NdGeSi [No. 74], (015) surface
functional: r²SCAN
remark: perhaps lowered by a distortion
surface energy γ: 0.72 J/m²

W2SiB2 [No. 65], (041) surface
functional: r²SCAN
surface energy γ: 1.62 J/m²

Nb2CuAl3 [P4332], (111) surface
functional: r²SCAN
surface energy γ: 2.22 J/m²

ordered CdGeAs0.5P1.5 [No. 5], (001) surface
functional: r²SCAN
surface energy γ: 0.75 J/m²

SrFeO4 [I41/a], (121) surface
functional: r²SCAN
remark: may be polar
surface energy γ: 0.85 J/m²

SrIr2In2 [No. 139], (100) surface
functional: r²SCAN+rVV10
surface energy γ: 1.29 J/m²

Th2Cu7Al3 [No. 10], (010) surface
functional: r²SCAN
surface energy γ: 1.71 J/m²

BaIrIn2 [Cmcm], (041) surface
functional: r²SCAN+rVV10
surface energy γ: 0.95 J/m²

ordered In0.75Al0.25Bi [No. 215], (331) surface
functional: r²SCAN
surface energy γ: 0.44 J/m²

Ag3Al [No. 146], (12-32) surface
functional: r²SCAN
surface energy γ: 1.16 J/m²

Na2CuP [Cmcm], (110) surface
functional: r²SCAN
surface energy γ: 0.53 J/m²

As2Te2Se [R-3m], (0001) surface
functional: r²SCAN+D4
surface energy γ: 0.14 J/m²